r²SCAN gives Ca8Au2Bi (C2/m) a zz component of the Au electric-field-gradient tensor in its principal axis system of 10.2 ×10²¹ V/m², an Au quadrupolar asymmetry parameter η_Q of 0.62, a magnitude of the Au quadrupole coupling constant of 135 MHz and a highest NQR transition frequency for Au of 71.5 MHz. r²SCAN predicts that hexagonal AlPtPdY (P-6m2) has a zz component of the Pt electric-field-gradient tensor in its principal axis system of 4.21 ×10²¹ V/m² and a Pt quadrupolar asymmetry parameter η_Q of 0.00. r²SCAN predicts that orthorhombic AuLaSrSi3 (Fmmm) has a zz component of the Au electric-field-gradient tensor in its principal axis system of 33.2 ×10²¹ V/m², an Au quadrupolar asymmetry parameter η_Q of 0.04, a magnitude of the Au quadrupole coupling constant of 439 MHz and a highest NQR transition frequency for Au of 219 MHz. r²SCAN predicts that monoclinic AgHgC2O6 (C2/c) has a zz component of the C electric-field-gradient tensor in its principal axis system of 3.20 ×10²¹ V/m². r²SCAN predicts that monoclinic NiLa3 (P21/m) has a zz component of the Ni electric-field-gradient tensor in its principal axis system of 5.85 ×10²¹ V/m², a Ni quadrupolar asymmetry parameter η_Q of 0.63, a magnitude of the Ni quadrupole coupling constant of 22.9 MHz and a highest NQR transition frequency for Ni of 12.2 MHz. r²SCAN predicts that hexagonal Ga2Pt3Ba (P6/mmm) has a zz component of the Pt electric-field-gradient tensor in its principal axis system of 9.41 ×10²¹ V/m² and a Pt quadrupolar asymmetry parameter η_Q of 0.51. r²SCAN gives orthorhombic In9Au4Sr11 (Cmmm) a zz component of the Au electric-field-gradient tensor in its principal axis system of 38.4 ×10²¹ V/m², an Au quadrupolar asymmetry parameter η_Q of 0.56, a magnitude of the Au quadrupole coupling constant of 509 MHz and a highest NQR transition frequency for Au of 267 MHz. r²SCAN gives hexagonal Zn2RhLa6 (P-62m) a zz component of the Rh electric-field-gradient tensor in its principal axis system of 10.8 ×10²¹ V/m², a Rh quadrupolar asymmetry parameter η_Q of 0.00, a zz component of the Zn electric-field-gradient tensor in its principal axis system of 4.00 ×10²¹ V/m², a Zn quadrupolar asymmetry parameter η_Q of 0.11, a magnitude of the Zn quadrupole coupling constant of 11.8 MHz and a highest NQR transition frequency for Zn of 3.53 MHz. r²SCAN predicts that cubic ZnPt4La (F-43m) has a zz component of the Pt electric-field-gradient tensor in its principal axis system of -27.4 ×10²¹ V/m² and a Pt quadrupolar asymmetry parameter η_Q of 0.00. r²SCAN gives monoclinic Ag3IrBa4 (Pm) a zz component of the Ir electric-field-gradient tensor in its principal axis system of 10.0 ×10²¹ V/m², an Ir quadrupolar asymmetry parameter η_Q of 0.06, a magnitude of the Ir quadrupole coupling constant of 198 MHz and a highest NQR transition frequency for Ir of 98.9 MHz. r2SCAN+rVV10 gives IrVTe4 (Cm) a zz component of the Ir electric-field-gradient tensor in its principal axis system of 5.82 ×10²¹ V/m², an Ir quadrupolar asymmetry parameter η_Q of 0.20, a magnitude of the Ir quadrupole coupling constant of 115 MHz and a highest NQR transition frequency for Ir of 57.8 MHz. r²SCAN gives orthorhombic PtIr2Mg3Y2La (Amm2) a zz component of the Ir electric-field-gradient tensor in its principal axis system of 17.2 ×10²¹ V/m², an Ir quadrupolar asymmetry parameter η_Q of 0.92, a magnitude of the Ir quadrupole coupling constant of 339 MHz, a highest NQR transition frequency for Ir of 192 MHz, a zz component of the Pt electric-field-gradient tensor in its principal axis system of 8.50 ×10²¹ V/m² and a Pt quadrupolar asymmetry parameter η_Q of 0.34. r²SCAN predicts that monoclinic Sn4AuAg2 (C2/m) has a zz component of the Au electric-field-gradient tensor in its principal axis system of -1.95 ×10²¹ V/m², an Au quadrupolar asymmetry parameter η_Q of 0.91, a magnitude of the Au quadrupole coupling constant of 25.8 MHz and a highest NQR transition frequency for Au of 14.6 MHz. r²SCAN gives TiTa3S6 (P6322) a zz component of the Ti electric-field-gradient tensor in its principal axis system of 5.10 ×10²¹ V/m², a Ti quadrupolar asymmetry parameter η_Q of 0.59, a magnitude of the Ti quadrupole coupling constant of 30.5 MHz, a highest NQR transition frequency for Ti of 6.29 MHz, a zz component of the S electric-field-gradient tensor in its principal axis system of 2.24 ×10²¹ V/m² and a S quadrupolar asymmetry parameter η_Q of 0.17. r²SCAN predicts that monoclinic IrRuSi2 (Cm) has a zz component of the Ir electric-field-gradient tensor in its principal axis system of -18.0 ×10²¹ V/m² and an Ir quadrupolar asymmetry parameter η_Q of 0.97. r2SCAN+rVV10 predicts that monoclinic Au2Ba3Sb2 (C2/m) has a zz component of the Au electric-field-gradient tensor in its principal axis system of 39.7 ×10²¹ V/m², an Au quadrupolar asymmetry parameter η_Q of 0.06, a magnitude of the Au quadrupole coupling constant of 525 MHz and a highest NQR transition frequency for Au of 263 MHz.